First-principles data

Ni₁₂SnSb₃ (space group P4/mmm) by DFT-r2SCAN => plasma frequency 3.24 eV, rms Fermi velocity 2.57 ×10⁵ m/s, resistivity times mean free path 13.4 ×10⁻¹⁶ Ω m², lowest plasma frequency 2.80 eV, highest plasma frequency 3.44 eV, resistivity times mean free path along best axis 11.5 ×10⁻¹⁶ Ω m²
BaRhSn₂ (space group Cmcm) by DFT-r2SCAN => plasma frequency 3.96 eV, rms Fermi velocity 6.14 ×10⁵ m/s, resistivity times mean free path 20.1 ×10⁻¹⁶ Ω m², lowest plasma frequency 2.93 eV, highest plasma frequency 4.68 eV, resistivity times mean free path along best axis 14.7 ×10⁻¹⁶ Ω m²